Computed values

We ran GGA-PBEsol on O3PbRuS in Amm2, no. 38 and found that its magnetic moment per atom is 0.19 Bohr magnetons per atom.
When B2 PdMn in Pm-3m (-1.5% biaxial strain in the (110) plane) is calculated with LDA, the magnetic moment per atom is 0.00 Bohr magnetons per atom.
When Al7CoTi4 in Pmmm, no. 47 is calculated with GGA-PBE (remark: not the ground state), the magnetic moment per atom is 0.11 Bohr magnetons per atom.
We ran GGA-PBE on Hf2MoO8Ti in P2/m, no. 10 and found that its magnetic moment per atom is 0.17 Bohr magnetons per atom.